compound & case & functional & remark & initial-state Zn 1s core-level binding energy shift relative to the Zn average in the defect-free film [eV] & initial-state Zn 1s core-level binding energy shift relative to the same atom in the defect-free structure [eV] \\
\hline
amorphous InGaZnO4 of low density (4.75 g/cm³) & Zn atom (bonded to 4 O; 3.43 Å from the defect) at interstitial H (charge -1; as H on metal; nearest metals In at 1.8 Å, Ga at 2.7 Å, Zn at 2.8 Å, Ga at 3.1 Å and In at 3.3 Å) & r2SCAN meta-GGA & not checked against measurements; a learned potential made the glass; usually not the lowest form at this charge; without the cell's charged background, about 0.2 eV higher per unit of positive charge; with the core hole its sign may differ & -0.62 & -0.01 \\